{"compound": "PF3* on Mo(110)", "method": "rev-vdW-DF2", "shortest bond from adsorbate F to surface Mo [Å]": 2.46, "shortest bond from adsorbate P to surface Mo [Å]": 2.33, "longest F-P bond length within the adsorbate [Å]": 1.67}